At the r²SCAN+rVV10 level, the Mo(110)/wz-Al0.67Sc0.33N(0001)/Mo(110) heterostructure under short-circuit conditions (8 cation planes thick, ordered alloy with zigzag chains of the rarer cation, bcc Mo strained to fit the film, abrupt single-domain model, at the interface that the polarization points away from) (remark: not checked against measurements) shows an areal density of contacts from the film's N to the electrode's Mo of 19.3 per nm², a shortest length of contacts from the film's N to the electrode's Mo of 2.07 Å, a mean length of contacts from the film's N to the electrode's Mo of 2.33 Å, an areal density of contacts from the film's Al to the electrode's Mo of 13.3 per nm², a shortest length of contacts from the film's Al to the electrode's Mo of 2.66 Å and a mean length of contacts from the film's Al to the electrode's Mo of 2.92 Å.